With PET-OMat-S (machine-learned potential), we obtain for Ag1 Au1 Ba1 Ca1 in F-43m, no. 216 a Voigt–Reuss–Hill shear modulus of 7.33 GPa, a VRH Young's modulus of 20.50 GPa, a C11 of 52.15 GPa, a C12 of 24.19 GPa, a C44 of 4.61 GPa and a Poisson's ratio (Voigt–Reuss–Hill average) of 0.398.